Simulation summary

compound; space group; case; method; remark; result
Ge2SiCN4O2; P1; -; DFT (PBEsol); -; "direction-averaged hole mass m_h (harmonic mean) 1.560 m0; mixing energy relative to GeSiN2O and GeCN2O in the Cc structure 24.54 meV atom⁻¹"
Zn6SeTe5; C2; -; DFT (PBEsol); -; direction-averaged hole mass m_h (harmonic mean) 0.187 m0
Cd2YBiO4Br2; Pm; -; DFT (r2SCAN); doubtful; direction-averaged hole mass m_h (harmonic mean) 2.071 m0
GeN4O2Si2Zr; P1; -; DFT (PBEsol); -; "direction-averaged hole mass m_h (harmonic mean) 1.536 m0; mixing energy relative to GeSiN2O and ZrSiN2O in the Cm structure 27.03 meV atom⁻¹"
Pt2S7SeSn2; Cm; nanosheet, 1-layer-thick film; optB88-vdW; -; direction-averaged hole mass m_h (harmonic mean) 0.593 m0
3R-molybdenum disulfide; -; nanosheet, 2-layer; r2SCAN+D3(BJ)-ATM; -; direction-averaged hole mass m_h (harmonic mean) 1.104 m0
2H-gallium(II) sulfide; -; -; vdW-DF2; -; direction-averaged hole mass m_h (harmonic mean) 0.300 m0
ordered SnSe0.5S1.5; P-3m1; -; PBE+D3(BJ); -; direction-averaged hole mass m_h (harmonic mean) 0.765 m0
Ge4SSnTe4; Cm; -; DFT-LDA; doubtful; direction-averaged hole mass m_h (harmonic mean) 0.159 m0
HfSSe3Zr; Pm; -; PBE+D3(BJ); doubtful: the gap is so narrow that the bands may be inverted; direction-averaged hole mass m_h (harmonic mean) 0.297 m0
Pb3SSeTe; P3m1; -; DFT (r2SCAN); doubtful; direction-averaged hole mass m_h (harmonic mean) 0.119 m0
Cl6CsKTe; F-43m; -; DFT (PBEsol); -; direction-averaged hole mass m_h (harmonic mean) 2.411 m0